Calculated properties

[HSE] MgZn2S3 (P31m), neutral S monovacancy (next to 1 Mg and 3 Zn), 36-site supercell: calculated largest energy gap near the Fermi level = 2.954 eV, calculated energy gap between occupied and unoccupied states = 2.954 eV
[r²SCAN] Ba2Se3(110) surface (I41md), 6.4 Å thin film: specific surface energy = 0.47 J/m2
[PET-OMat-S (machine-learned potential)] Ti3Cu (Pm-3m), Ti-site Ta, 1/24 substitution: ΔE_sub = 0.13 eV
[MS1] MgCd2Cl6, neutral Cl vacancy (next to 3 Cd) in a sheet, 27-atom cell: net spin magnetisation per cell = 1 Bohr magnetons, maximum local spin moment = 0.126 Bohr magnetons
[HSE] Ga4Al2P3As3 (Pm), neutral Al-on-As antisite (site 1 of 3), 24-atom simulation cell, with respect to the elemental phases (remark: doubtful: it includes the strain energy of another functional's geometry): defect formation energy = 3.90 eV
[DFT-LDA] Ta2NbMo3 (P4/mmm): DOS within ~0.4 eV of E_F = 0.739 states/eV per atom
[GGA-PBEsol] BaFeP(100) surface (P4/nmm), 11.4 Å thin film: DOS within ~0.2 eV of E_F = 1.004 states/eV per atom
[HSE] Ta3W4N7 (P-6m2), N-site C (site 4 of 4), 14.3% C substitution: DOS within ~0.4 eV of E_F = 0.274 states/eV per atom